Computed values

amorphous In-Ga mixed oxide with a molar In-to-Ga ratio of 1:5, Ga atom (bonded to 4 O; to 5 O without the defect; 3.81 Å from the defect) at an O vacancy (charge +2; the missing O was bonded to 3 Ga; nearest metals Ga at 1.9 Å, Ga at 2.2 Å, Ga at 2.8 Å, Ga at 3.0 Å and Ga at 3.3 Å) by LAK on r2SCAN geometries (remark: such values missed their lab check; a learned potential made the glass; includes a lasting rearrangement of the glass) => quadrupole coupling C_Q of ⁷¹Ga -27.2 MHz
amorphous In-Ga-Zn-O (In:Ga:Zn = 1:4:1), Ga atom (bonded to 4 O; 3.92 Å from the defect) at interstitial H (charge -1; as a hydroxyl; nearest metals Ga at 2.4 Å, In at 2.7 Å, Ga at 3.0 Å, Ga at 3.3 Å and Ga at 3.4 Å) by HSE06 on r2SCAN geometries (remark: such values missed their lab check; a learned potential made the glass; metals trap two of the electrons, and in HSE06 such forms are almost never as stable as charge +1; includes a lasting rearrangement of the glass) => quadrupole coupling C_Q of ⁷¹Ga 15.5 MHz
amorphous Ga-Zn mixed oxide with a molar Ga-to-Zn ratio of 5:1, Ga atom (bonded to 4 O at 1.80 to 1.88 Å) (the lower in coupling of 2 such), defect-free, quenched sample 4 by r2SCAN (remark: such values missed their lab check; a learned potential made the glass) => quadrupole coupling C_Q of ⁷¹Ga 13.5 MHz, field-gradient asymmetry η 0.27
Ga2O3 in the amorphous phase, Ga atom (bonded to 4 O; 3.21 Å from the defect) at an O vacancy with one H 2.6 Å away (charge -1; as H on metal; the missing O was bonded to 4 Ga; the metals nearest to the vacant site are Ga at 1.5 Å, Ga at 1.8 Å, Ga at 2.3 Å, Ga at 2.3 Å and Ga at 3.3 Å) by LAK on r2SCAN geometries (remark: such values missed their lab check; a learned potential made the glass; metals trap two of the electrons) => quadrupole coupling C_Q of ⁷¹Ga -8.1 MHz
amorphous In-Ga-Zn-O (In:Ga:Zn = 1:2:1), Ga atom (with a share of the trapped electrons; neighbours O at 1.90, 1.92 and 1.93 Å; nearest metal Zn at 2.49 Å; 1.69 Å from the defect) at an O vacancy (charge 0; the missing O was bonded to 2 Ga and 1 Zn; nearest metals Zn at 1.6 Å, Ga at 1.7 Å, Ga at 2.3 Å, Ga at 2.8 Å and Zn at 3.7 Å) by HSE06 on r2SCAN geometries (remark: such values missed their lab check; a learned potential made the glass) => quadrupole coupling C_Q of ⁷¹Ga -24.3 MHz, field-gradient asymmetry η 0.51
amorphous Ga-Zn mixed oxide with a molar Ga-to-Zn ratio of 1:5, Ga atom (bonded to 4 O at 1.81 to 1.88 Å) (the lower in coupling of 2 such), defect-free, quenched sample 5 by r2SCAN (remark: such values missed their lab check; a learned potential made the glass) => quadrupole coupling C_Q of ⁷¹Ga -12.4 MHz, field-gradient asymmetry η 0.35
amorphous In-Ga-Zn-O (In:Ga:Zn = 2:1:2), Ga atom (bonded to 4 O and 1 H; to 4 O without the defect; 1.92 Å from the defect) at interstitial H (charge -1; as H on metal; nearest metals Ga at 1.6 Å, Ga at 1.9 Å, Zn at 3.1 Å, In at 3.1 Å and Ga at 3.4 Å) by r2SCAN (remark: such values missed their lab check; a learned potential made the glass; usually not the lowest form at this charge; includes a lasting rearrangement of the glass) => quadrupole coupling C_Q of ⁷¹Ga -20.8 MHz, field-gradient asymmetry η 0.12
amorphous Ga-Zn mixed oxide with a molar Ga-to-Zn ratio of 2:1, Ga atom (bonded to 5 O; to 4 O without the defect; 2.50 Å from the defect) at interstitial H (charge +1; as a hydroxyl; nearest metals Ga at 2.3 Å, Zn at 2.4 Å, Ga at 2.5 Å, Ga at 2.5 Å and Zn at 2.6 Å) by HSE06 on r2SCAN geometries (remark: such values missed their lab check; a learned potential made the glass) => quadrupole coupling C_Q of ⁷¹Ga -16.0 MHz
amorphous Ga-Zn oxide (Ga:Zn = 1:1), Ga atom (neighbours O at 1.81, 1.82, 1.83 and 1.86 Å; nearest metal Zn at 2.81 Å; 2.29 Å from the defect) at interstitial H (charge +1; as a hydroxyl; nearest metals Ga at 2.3 Å, Ga at 2.3 Å, Zn at 2.4 Å, Ga at 2.7 Å and Zn at 3.0 Å) by HSE06 on r2SCAN geometries (remark: such values missed their lab check; a learned potential made the glass; includes a lasting rearrangement of the glass) => quadrupole coupling C_Q of ⁷¹Ga -15.0 MHz, field-gradient asymmetry η 0.46
amorphous In-Ga mixed oxide with a molar In-to-Ga ratio of 2:1, Ga atom (bonded to 4 O; 3.74 Å from the defect) at an O vacancy (charge +2; the missing O was bonded to 3 In; nearest metals In at 1.8 Å, In at 2.1 Å, In at 2.5 Å, In at 3.3 Å and Ga at 3.3 Å) by HSE06 on r2SCAN geometries (remark: such values missed their lab check; a learned potential made the glass; includes a lasting rearrangement of the glass) => quadrupole coupling C_Q of ⁷¹Ga -7.9 MHz
amorphous Ga-Zn mixed oxide with a molar Ga-to-Zn ratio of 1:2, Ga atom (bonded to 4 O; 3.42 Å from the defect) at an O vacancy holding two H (charge +2; as one H on metal and a hydroxyl; the missing O was bonded to 4 Zn; nearest metals Zn at 1.8 Å, Zn at 1.9 Å, Zn at 2.1 Å, Zn at 2.4 Å and Zn at 3.4 Å) by r2SCAN (remark: such values missed their lab check; a learned potential made the glass; the sign means little, as η is near 1) => quadrupole coupling C_Q of ⁷¹Ga -11.5 MHz, field-gradient asymmetry η 0.95
amorphous In-Ga-Zn oxide (In:Ga:Zn = 1:3:6), Ga atom (bonded to 4 O at 1.83 to 1.89 Å) (the highest in coupling of 3 such), defect-free, quenched sample 5 by HSE06 on r2SCAN geometries (remark: such values missed their lab check; a learned potential made the glass) => quadrupole coupling C_Q of ⁷¹Ga 14.8 MHz
amorphous In-Ga-Zn oxide (In:Ga:Zn = 2:3:1), Ga atom (bonded to 4 O and 1 H; to 5 O without the defect; 1.85 Å from the defect) at interstitial H (charge -1; as H on metal; nearest metals In at 1.8 Å, Ga at 1.9 Å, In at 2.5 Å, Zn at 2.6 Å and In at 3.2 Å) by LAK on r2SCAN geometries (remark: such values missed their lab check; a learned potential made the glass; usually not the lowest form at this charge) => quadrupole coupling C_Q of ⁷¹Ga 27.5 MHz
amorphous In-Ga mixed oxide with a molar In-to-Ga ratio of 1:2, Ga atom (bonded to 4 O; 3.86 Å from the defect) at an O vacancy (charge +2; the missing O was bonded to 1 In and 2 Ga; nearest metals Ga at 2.1 Å, In at 2.1 Å, Ga at 2.2 Å, Ga at 2.6 Å and Ga at 3.4 Å) by LAK on r2SCAN geometries (remark: such values missed their lab check; a learned potential made the glass) => quadrupole coupling C_Q of ⁷¹Ga 21.8 MHz
amorphous In-Ga-Zn-O (In:Ga:Zn = 1:3:2), Ga atom (bonded to 4 O; to 6 O without the defect; 2.25 Å from the defect) at an O vacancy with one H 2.5 Å away (charge -1; as H on metal; the missing O was bonded to 2 In, 1 Ga and 1 Zn; the metals nearest to the vacant site are In at 1.8 Å, In at 1.9 Å, Ga at 2.3 Å, Zn at 2.5 Å and Zn at 3.7 Å) by LAK on r2SCAN geometries (remark: such values missed their lab check; a learned potential made the glass; metals trap two of the electrons, and in HSE06 such forms are almost never as stable as charge +1) => quadrupole coupling C_Q of ⁷¹Ga 29.9 MHz
amorphous In-Ga-Zn-O (In:Ga:Zn = 4:1:1), Ga atom (bonded to 4 O; 3.55 Å from the defect) at an O vacancy holding one H (charge -1; as H on metal; the missing O was bonded to 2 In, 1 Ga and 1 Zn; nearest metals Zn at 2.0 Å, In at 2.2 Å, In at 2.3 Å, Ga at 2.5 Å and Ga at 3.3 Å) by HSE06 on r2SCAN geometries (remark: such values missed their lab check; a learned potential made the glass; it may ionize in a larger cell; metals trap two of the electrons, and in HSE06 such forms are almost never as stable as charge +1) => quadrupole coupling C_Q of ⁷¹Ga 12.0 MHz
amorphous In-Ga-Zn-O (In:Ga:Zn = 1:1:2), Ga atom (bonded to 6 O; 3.65 Å from the defect) at interstitial H (charge +1; as a hydroxyl; nearest metals Zn at 2.5 Å, Zn at 2.5 Å, In at 2.7 Å, In at 2.7 Å and In at 2.7 Å) by LAK on r2SCAN geometries (remark: such values missed their lab check; a learned potential made the glass; includes a lasting rearrangement of the glass) => quadrupole coupling C_Q of ⁷¹Ga 13.1 MHz
amorphous In-Ga-Zn-O (In:Ga:Zn = 3:1:1), Ga atom (bonded to 4 O at 1.78 to 1.94 Å), defect-free, quenched sample 5 by r2SCAN (remark: such values missed their lab check; a learned potential made the glass) => quadrupole coupling C_Q of ⁷¹Ga 21.7 MHz, field-gradient asymmetry η 0.73
amorphous In-Ga-Zn-O (In:Ga:Zn = 1:1:4), Ga atom (bonded to 4 O; 3.29 Å from the defect) at interstitial H (charge +1; as a hydroxyl; nearest metals Zn at 2.3 Å, Ga at 2.4 Å, Zn at 2.5 Å, Ga at 2.6 Å and Zn at 3.1 Å) by HSE06 on r2SCAN geometries (remark: such values missed their lab check; a learned potential made the glass; includes a lasting rearrangement of the glass) => quadrupole coupling C_Q of ⁷¹Ga 12.0 MHz
amorphous InGaZnO4, Ga atom (bonded to 4 O; 3.10 Å from the defect) at an O vacancy holding one H (charge -1; as H on metal; the missing O was bonded to 1 In, 1 Ga and 1 Zn; nearest metals Zn at 1.7 Å, In at 1.9 Å, Ga at 2.3 Å, Ga at 2.6 Å and Ga at 3.1 Å) by LAK on r2SCAN geometries (remark: such values missed their lab check; a learned potential made the glass; it may ionize in a larger cell; metals trap two of the electrons, and in HSE06 such forms are almost never as stable as charge +1) => quadrupole coupling C_Q of ⁷¹Ga -13.1 MHz
amorphous In-Ga-Zn-O (In:Ga:Zn = 2:1:3), Ga atom (bonded to 4 O; 3.53 Å from the defect) at an O vacancy (charge +2; the missing O was bonded to 1 Ga and 3 Zn; nearest metals Zn at 2.3 Å, Zn at 2.4 Å, Zn at 2.6 Å, Ga at 3.0 Å and Zn at 3.4 Å) by LAK on r2SCAN geometries (remark: such values missed their lab check; a learned potential made the glass) => quadrupole coupling C_Q of ⁷¹Ga 6.1 MHz